Calculated properties

crystal, symmetry, functional, mean interband ε2 from 800 to 2500 nm
orthorhombic BaLaSn3, Cmcm, DFT (r2SCAN), 25
hexagonal TbZnSn, P63/mmc, DFT (r2SCAN), 18
La3Zn2Si3, Cmcm, DFT (r2SCAN), 27
tetragonal La2MgCSb, P4/mmm, DFT (r2SCAN), 10
Hf3CoIn, P21/m, DFT (r2SCAN), 38
monoclinic Ba3Sn2Bi3, C2/m, r2SCAN+rVV10, 18
LaPtH5, C2/c, DFT (r2SCAN), 5.6
orthorhombic Ti2VB2, Immm, DFT (r2SCAN), 37